First-principles data

compound; symmetry; method; hydrostatic piezoelectric coefficient dh [pC/N]; maximum shear piezoelectric coefficient [pC/N]; highest piezoelectric coupling k² for thickness-shear vibration [%]
BaGeO6Te; P312; r2SCAN; 0.0; 3.0; 0.2
RbGeBr3; Pna21; r2SCAN+rVV10; 11.7; 20.9; 3.8